1. La4Sc4Ge4CN (Cmmm), under uniaxial strain of +2.4% in the [100] direction: PET-OMat-S (machine-learned potential) volume 23 A^3/atom
2. NaBi2TaO6 (R3), R3-ordered, unlike-pair fraction 29%: PBEsol volume 14 A^3/atom
3. Zr6IrSb2 (P-62m), (0001) in-plane biaxial strain of +1.2%: r2SCAN volume 22 A^3/atom
4. PbTiS3 (Pm-3m): PBEsol volume 21 A^3/atom
5. Hf3Ta2CrN6 (P3m1): PBEsol volume 11 A^3/atom
6. MgPd2Zn (Fm-3m): r2SCAN+SOC volume 15 A^3/atom
7. Ti4AgAl5 (P4/mmm), under uniaxial strain of +1.6% in the [001] direction: EAM (force field) volume 17 A^3/atom
8. Sn6H16O4P2 (P-1), +0.75% biaxial strain in the (100) plane: HSE06+D3 volume 16 A^3/atom